Compound  System  Method  Remark  Result
V_O+Cl near the interface of Al2O3 and As-terminated In0.5Ga0.5As(001)  1.0 Å into the amorphous Al2O3 from interface 1, the upper As-terminated (001) face of In0.5Ga0.5As against Al2O3  HISS  one site in one model; includes a wider rearrangement of the stack; the defect moves or rebonds away from this site; not checked against measurements  E_bind(Cl) (isolated-atom reference, exothermic positive, E_F = E_CBM of In0.5Ga0.5As) 2.00 eV
Ge dangling bond backed by Si_2Ge, with added Cl, in the interface region of SiO2 on a strain-relaxed Si0.25Ge0.75(001) substrate  0.9 Å into the Si0.25Ge0.75 from interface 1  r2SCAN  one site in one model; the site was built around H, so may be tight; a lower structure may be missing; not checked against measurements  E_bind of Cl (isolated-atom reference, positive = stable against loss of the atom), same charge 0 with and without the atom 3.57 eV; binding energy relative to an isolated Cl atom (positive if bound) with the Fermi level at the valence band maximum of Si0.25Ge0.75 3.57 eV; energy released on binding a free Cl atom with the Fermi level in the middle of the Si0.25Ge0.75 band gap 3.35 eV; E_bind(Cl) (isolated-atom reference, exothermic positive, E_F = E_CBM of Si0.25Ge0.75) 3.11 eV
V_O–Cl pair near the Al2O3/Al0.25Ga0.75N(0001) heterointerface  0.8 Å into the amorphous Al2O3 from interface 1, the Ga face, (0001), of Al0.25Ga0.75N against Al2O3  HISS  one site in one model; a nearby site is lower; a lower state of another sort isn't counted; a lower structure may be missing; not checked against measurements  binding energy relative to an isolated Cl atom (positive if bound) with the Fermi level at the valence band maximum of Al0.25Ga0.75N 0.10 eV; energy released on binding a free Cl atom with the Fermi level in the middle of the Al0.25Ga0.75N band gap 2.40 eV
SiO2 on Si0.75Ge0.25(001) pseudomorphic to Si  Si dangling bond (backed by two Si and one Ge, a model of the Pb1 centre) with added Cl near the interface, 1.0 Å into the Si0.75Ge0.25 from interface 1  HISS  one site in one model; the site was built around H, so may be tight; a lower structure may be missing; its depth differs with its charge; not checked against measurements  E_bind of Cl (isolated-atom reference, positive = stable against loss of the atom), same charge 0 with and without the atom 3.09 eV; binding energy relative to an isolated Cl atom (positive if bound) with the Fermi level at the valence band maximum of Si0.75Ge0.25 3.09 eV; energy released on binding a free Cl atom with the Fermi level in the middle of the Si0.75Ge0.25 band gap 3.09 eV; E_bind(Cl) (isolated-atom reference, exothermic positive, E_F = E_CBM of Si0.75Ge0.25) 3.03 eV